Formula & Case & Method & Remark & ¹¹⁵In nuclear quadrupole coupling constant (C_Q) [MHz] & EFG tensor asymmetry \\
\hline
underdense amorphous InGaZnO4 of density 5.53 g/cm³ & In atom (bonded to 6 O; 3.91 Å from the defect) at interstitial H (charge -1; as a hydroxyl; nearest metals Zn at 2.4 Å, Ga at 2.5 Å, In at 2.5 Å, In at 2.8 Å and Ga at 3.2 Å) & r2SCAN meta-GGA & such values missed their lab check, which had only other elements; a learned potential made the glass; metals trap two of the electrons, and in HSE06 such forms are almost never as stable as charge +1; includes a lasting rearrangement of the glass & -205 & 0.83 \\